Within rev-vdW-DF2, CH₃OH adsorbed on CO-precovered Ir(111) with 3.9 CO per nm² (supercell area of 1.03 nm²) is found to have a nearest-neighbour O_ads–Ir_surf distance of 2.28 Å, an intramolecular C–H bond length of the adsorbed species of 1.10 Å, an intramolecular C–O bond length of the adsorbed species of 1.45 Å and an intramolecular O–H bond length of the adsorbed species of 0.98 Å.